Computed values

PBE0-1/3 gives C10H5ClF2As2OS (P-1) a computed E_g^dir of 4.017 eV.
r²SCAN predicts that PbHgZnTe3 (I4mm) (at 1 GPa) has a computed bandgap energy of 0.0 eV.
HSE06 gives V2OH2F2 (C2/c) (+3.6% shear strain between [010] and [001]) a mean nearest-neighbour (NN) spacing of 1.846 Å, a shortest center-to-vertex distance in the O coordination polyhedron of 1.756 Å and a maximum first-shell bond length around oxygen of 1.758 Å.
HSE06 gives MoCo3Pt2Ni2 (P-4m2) (at 4 GPa) a magnetic moment of 0.8 μB/atom.
LDA predicts that C8H10ClNO (P-1) (remark: doubtful: it includes the strain energy of another functional's geometry) has a heat of formation of -0.3 eV per atom.
SevenNet-0+D3(BJ) (machine-learned potential) predicts that In3Al2Sb3As2 (Cm) (at 2 GPa) has a volume per atom of 29 Å³ per atom.
SevenNet-l3i5 (machine-learned potential) predicts that LaAuCuGa2 (P4/nmm) (+1% biaxial strain in the (001) plane) has a volume per atom of 20 Å³ per atom.
SevenNet-0 (machine-learned potential) predicts that Fe5Ga2Si (I4/mmm) (remark: without LO-TO splitting) has a highest Γ-point phonon frequency of 329 cm^-1.
r2SCAN+rVV10 predicts that C4Cl3CoO4Si (R3) (+0.75% uniaxial strain along [11-20]) has an average electron effective mass of 6.68 m_e.
r²SCAN gives a two-dimensional (2D) nanosheet of ReSeTe an electronic density of states near the Fermi level (within about 0.2 eV) of 0.668 states/eV per atom.
HSE06+D3 gives POBr3 (phosphorus oxybromide) (Pmn2_1) (on the lattice of POCl3) a computed E_g^dir of 4.636 eV and a harmonic mean of the directional hole effective masses of 1.433 m_e.
HSE12s gives B3N (Cmmm) a computed bandgap energy of 0.0 eV.
HSE06 gives TiV2NbO8 (P2/m) (at 7.5 GPa) a magnetic moment of 0.2 μB/atom.
r²SCAN predicts that Ta3Ni4 (I4/mmm) (+1.6% biaxial strain in the (110) plane) has an electronic density of states near the Fermi level (within about 0.2 eV) of 0.466 states/eV per atom, a total energy per atom referenced to zero strain of 9.058 meV atom⁻¹ and an average in-plane normal stress (+ tensile, − compressive) of 6.378 GPa.
PBEsol predicts that AgAlSiSe4 (I-4) has an average electron effective mass of 0.20 m_e.
r²SCAN gives Sc4InGaN2 (P-6m2) a lowest zone-center optical phonon frequency (negative if imaginary) of 73.13 cm^-1.
r²SCAN gives NiCo3Al4 (P4/mmm) a volume per atom of 11 Å³ per atom.
MGGAC predicts that NiTeBr (R3m) (on the lattice of RhTeBr) has a highest spin moment of any atom of 1.149 μB.
optB88-vdW gives PtMg7 (Fm-3m) a computed bandgap energy of 0.0 eV.
optB88-vdW gives Ir2CuAl4 (R-3m) (+1.5% biaxial strain in the (0001) plane) a computed bandgap energy of 0.0 eV.
HSE06 predicts that PrAgAl3 (I4mm) (+1.5% biaxial strain in the (100) plane) has a computed bandgap energy of 0.0 eV.
HISS gives TaCo4Al5 (P4/mmm) (+1% biaxial strain in the (001) plane) an electronic density of states near the Fermi level (within about 0.2 eV) of 0.233 states/eV per atom.
HSE06 gives CoAuCu4Sn6 (P-3m1) (at 5 GPa) a computed bandgap energy of 0.0 eV.
PBEsol gives In3GaAl4SbAs7 (Pm) (+3.6% biaxial strain in the (100) plane, other dimensions held) a total energy per atom referenced to zero strain of 26.81 meV atom⁻¹ and an average in-plane normal stress (+ tensile, − compressive) of 4.370 GPa.
PBEsol predicts that Ti3Pt (Pm-3n) has an electronic density of states near the Fermi level (within about 0.2 eV) of 1.230 states/eV per atom, a G_VRH of 64.59 GPa, a modulus of elasticity (Hill average) of 172.3 GPa, a c11 of 275.8 GPa, a c12 of 120.8 GPa and a c44 of 57.16 GPa.
PBEsol predicts that Fe3Rh (Fm-3m) has a heat of formation of 0.0 eV per atom.
r²SCAN predicts that ScNbZr2Ti4As4 (Amm2) has an electronic density of states near the Fermi level (within about 0.4 eV) of 0.585 states/eV per atom.
BLYP predicts that MgCd3SeTe3 (R3m) has a computed bandgap energy of 0.8 eV.
HSE06+D3(BJ) gives ZrTaSe4 (P-3m1) an electronic density of states near the Fermi level (within about 0.2 eV) of 0.327 states/eV per atom.
PET-MAD-S 1.6+D3(BJ) (machine-learned potential) predicts that Ag2ZnSnSTe3 (Cm) (+2% biaxial strain in the (001) plane) has a total energy per atom referenced to zero strain of 3.231 meV atom⁻¹ and an average in-plane normal stress (+ tensile, − compressive) of 0.844 GPa.
SOGGA11 predicts that Co3Pd2 (R-3m) (no spin) (remark: doubtful: it includes the strain energy of another functional's geometry) has a ΔE vs. the FM-initialized calculation of 314.6 meV per Co atom.
HSE06+D3(BJ) predicts that bismuthinite (bismuth sulfide) (Pnma) (+3% biaxial strain in the (100) plane, other dimensions held) has a computed E_g^dir of 2.119 eV. Measurements on Bi2S3 (Pnma) find a smallest direct gap of 1.7 eV (electrodeposited film).